First-principles data

Task: estimate the HSE result for V_O in amorphous In-Nb-O (In:Nb = 5:1 at. ratio) (averaged across sites) (remark: a learned potential made the glass; probably too shallow; leaves out levels buried in the valence band, so may be too shallow; some of its traps are shallow in r2SCAN, and may ionise in a larger cell).
Answer: position of the filled Kohn-Sham defect state relative to the CBM, q = 0 -1.25 eV